LaTi2Al4 (#139) / WC / ΔHf: -0.38 eV atom⁻¹
ordered In2.5Ga0.5N2As (#1) / GGA-PBEsol / average volume per atom: 18.0 Å³ per atom